DFT results

GeS2 in the amorphous state, reaction Ge-S + H2O → Ge-OH + H-S of one molecule with one Ge-S bond, at one 2.14 Å bond picked for a low transition state and for a low product, with the attacked Ge bonded to 3 S, and the leaving S to 2 Ge at an angle of 100° to the bond, in the product by r²SCAN+rVV10 (remark: a learned potential made the glass; the attacked bond doesn't fully break) => Ge–S distance (attacked atom to leaving atom) 2.35 angstrom, distance from the molecule-derived O to the attacked Ge site 1.75 angstrom, distance between the O of the molecule and the transferred H 4.06 angstrom, d(S_leaving–H_transferred) 1.36 angstrom